| compound | symmetry | system | functional | remark | result | experimental value |
|---|---|---|---|---|---|---|
| SnSe | Pm-3m | - | r2SCAN | - | density of electronic states g(E) within roughly 0.2 eV on either side of the Fermi level 0.463 states/eV per atom; Fermi-surface average of v_F 6.701 10⁵ m/s; energy difference ΔE vs. the rock salt (B1) structure 304.5 meV per atom | - |
| CuC2N2S2 | P-1 | +2% biaxial strain in the (010) plane | LDA | - | density of electronic states g(E) within roughly 0.2 eV on either side of the Fermi level 0.252 states/eV per atom | - |
| yttrium phosphide | Fm-3m, #225 | - | PBEsol | - | density of electronic states g(E) within roughly 0.2 eV on either side of the Fermi level 0.116 states/eV per atom; shear modulus (VRH average) 61.76 GPa; VRH-averaged elastic modulus E 151.3 GPa; stiffness matrix element C11 220.6 GPa; stiffness matrix element C12 27.32 GPa; stiffness matrix element C44 45.40 GPa | - |
| CoPt2Ni | Cm, #8 | uniaxial strain ε = -1.5% along [100] | PBEsol | - | density of electronic states g(E) within roughly 0.2 eV on either side of the Fermi level 1.165 states/eV per atom; Fermi-surface average of v_F 2.858 10⁵ m/s; spin polarisation near the Fermi level -54.99 %; highest spin moment of any atom 1.871 μ_B; elastic strain energy 2.862 meV per atom; σ_uniaxial (tensile > 0) -4.643 GPa | - |
| Zr2Ge2TeO | P4mm | at 5 GPa | PBEsol | doubtful: the average over energy may be far from the value at the Fermi level itself, and can even change the other way | density of electronic states g(E) within roughly 0.2 eV on either side of the Fermi level 0.166 states/eV per atom | - |
| MnNbSi2 | P21, #4 | uniaxial strain ε = +1.6% along [010] | PBE | - | density of electronic states g(E) within roughly 0.2 eV on either side of the Fermi level 0.655 states/eV per atom; spin polarisation near the Fermi level 6.23 %; highest spin moment of any atom 1.428 μ_B | - |
| RhCoAl2 | P4/mmm | +1.5% uniaxial strain along [100], other dimensions held | RPBE | - | density of electronic states g(E) within roughly 0.2 eV on either side of the Fermi level 0.410 states/eV per atom; Fermi-surface average of v_F 3.562 10⁵ m/s; elastic strain energy 2.924 meV per atom; σ_uniaxial (tensile > 0) 4.690 GPa | - |
| LiAuSn2 | P-3m1 | -1% uniaxial strain along [0001] | PBEsol | - | density of electronic states g(E) within roughly 0.2 eV on either side of the Fermi level 0.351 states/eV per atom; Fermi-surface average of v_F 9.900 10⁵ m/s; elastic strain energy 0.419 meV per atom; σ_uniaxial (tensile > 0) -0.617 GPa | - |
| Re3Cr3Pt2 | Amm2 | - | PBEsol | - | density of electronic states g(E) within roughly 0.2 eV on either side of the Fermi level 0.931 states/eV per atom | - |
| Ta2Nb2WC5 | R-3m, #166 | biaxially strained by -2% in the (0001) plane | PBE | doubtful: the k-mesh, or the interpolation on it, may be too coarse | density of electronic states g(E) within roughly 0.2 eV on either side of the Fermi level 0.345 states/eV per atom | - |
| Zr2CN | R-3m | -0.5% biaxial strain in the (0001) plane | LAK | - | density of electronic states g(E) within roughly 0.2 eV on either side of the Fermi level 0.232 states/eV per atom; Fermi-surface average of v_F 8.771 10⁵ m/s | - |
| TeMoO6 | Amm2, #38 | - | PBE | doubtful | density of electronic states g(E) within roughly 0.2 eV on either side of the Fermi level 0.182 states/eV per atom | - |
| ThAs | Pm-3m | - | PBEsol+SOC | - | density of electronic states g(E) within roughly 0.2 eV on either side of the Fermi level 0.819 states/eV per atom; Fermi-surface average of v_F 4.526 10⁵ m/s | - |
| Ba2GeVS6 | P-3m1, #164 | - | PBEsol | - | density of electronic states g(E) within roughly 0.2 eV on either side of the Fermi level 0.361 states/eV per atom; spin polarisation near the Fermi level 97.63 %; highest spin moment of any atom 1.004 μ_B | - |
| Ta3Sn | Pm-3n | +2.4% biaxial strain in the (001) plane, other dimensions held | LDA | - | density of electronic states g(E) within roughly 0.2 eV on either side of the Fermi level 1.145 states/eV per atom | - |
| Au2AgPd | P-6m2, #187 | - | LDA | - | density of electronic states g(E) within roughly 0.2 eV on either side of the Fermi level 0.400 states/eV per atom; Fermi-surface average of v_F 8.113 10⁵ m/s | - |
| PtNi3Ge4 | Pm | - | AM05 | - | density of electronic states g(E) within roughly 0.2 eV on either side of the Fermi level 0.311 states/eV per atom | - |
| awaruite (Ni3Fe) | - | - | LDA | - | density of electronic states g(E) within roughly 0.2 eV on either side of the Fermi level 0.764 states/eV per atom; spin polarisation near the Fermi level -58.71 %; highest spin moment of any atom 2.794 μ_B | ordered moment 2.97 μB (Cu3Au type, for Fe, ordered, neutron diffraction) |
| SrAl2 | Fd-3m, #227 | cell parameters taken from SrPd2 | PBE | - | density of electronic states g(E) within roughly 0.2 eV on either side of the Fermi level 0.456 states/eV per atom | - |
| Ru7Pt | Im-3m, #229 | - | PBEsol | doubtful | density of electronic states g(E) within roughly 0.2 eV on either side of the Fermi level 1.884 states/eV per atom | - |
| Nb2CoNiSi2 | R-3m, #166 | - | TPSS | doubtful | density of electronic states g(E) within roughly 0.2 eV on either side of the Fermi level 0.500 states/eV per atom | - |
| AgCu2Sn | R-3m | at 1.5 GPa | PBEsol | - | density of electronic states g(E) within roughly 0.2 eV on either side of the Fermi level 0.225 states/eV per atom | - |
| NiFe | P4mm, #99 | biaxially strained by -0.5% in the (001) plane | PBE | - | density of electronic states g(E) within roughly 0.2 eV on either side of the Fermi level 0.744 states/eV per atom; spin polarisation near the Fermi level -45.01 %; highest spin moment of any atom 2.642 μ_B; elastic strain energy 0.500 meV per atom; mean in-plane normal stress in the tension-positive convention -1.195 GPa | unstrained Fe0.5Ni0.5 (alloy, Fm-3m): ordered moment 2.54 μB (single crystal, for Fe, 300 K, disordered, neutron scattering) |
| tetragonal calcium disilicide | - | cell parameters taken from EuSi2 | revPBE | - | density of electronic states g(E) within roughly 0.2 eV on either side of the Fermi level 0.272 states/eV per atom | - |
| Mn2AuAl | Pmmm, #47 | biaxially strained by +1.5% in the (001) plane | WC | - | density of electronic states g(E) within roughly 0.2 eV on either side of the Fermi level 0.799 states/eV per atom; Fermi-surface average of v_F 3.118 10⁵ m/s; spin polarisation near the Fermi level -44.21 %; highest spin moment of any atom 2.885 μ_B | - |
| Ni2CoPd | P4/mmm, #123 | - | LDA | - | density of electronic states g(E) within roughly 0.2 eV on either side of the Fermi level 1.253 states/eV per atom; Fermi-surface average of v_F 2.758 10⁵ m/s; spin polarisation near the Fermi level -65.94 %; highest spin moment of any atom 1.748 μ_B | - |
| NbTiMo2 | Fm-3m, #225 | cell parameters taken from NbWMo2 | PBEsol | - | density of electronic states g(E) within roughly 0.2 eV on either side of the Fermi level 1.099 states/eV per atom; Fermi-surface average of v_F 5.077 10⁵ m/s; Drude plasma energy ħω_p averaged over directions 7.792 eV; ρ × λ (directional average) 5.187 10⁻¹⁶ Ω m² | - |
| Ag2CuSn | Pmm2, #25 | uniaxial strain ε = -0.5% along [001] | r2SCAN | - | density of electronic states g(E) within roughly 0.2 eV on either side of the Fermi level 0.255 states/eV per atom; elastic strain energy 0.105 meV per atom; σ_uniaxial (tensile > 0) -0.352 GPa | - |
| AgCo2Sn | F-43m | - | RPBE | - | density of electronic states g(E) within roughly 0.2 eV on either side of the Fermi level 1.319 states/eV per atom; Fermi-surface average of v_F 2.175 10⁵ m/s; spin polarisation near the Fermi level -72.49 %; highest spin moment of any atom 1.657 μ_B | - |
| GaVGe2 | R3m, #160 | cell parameters taken from InVGe2 | revPBE | - | density of electronic states g(E) within roughly 0.2 eV on either side of the Fermi level 0.545 states/eV per atom; Fermi-surface average of v_F 3.756 10⁵ m/s | - |
| TaNbCN | Pm, #6 | - | PBEsol | - | density of electronic states g(E) within roughly 0.2 eV on either side of the Fermi level 0.592 states/eV per atom | - |
| YNb | Cm, #8 | uniaxial strain ε = -1% along [100] | PBE | - | density of electronic states g(E) within roughly 0.2 eV on either side of the Fermi level 1.310 states/eV per atom; elastic strain energy 0.344 meV per atom; σ_uniaxial (tensile > 0) -0.532 GPa | - |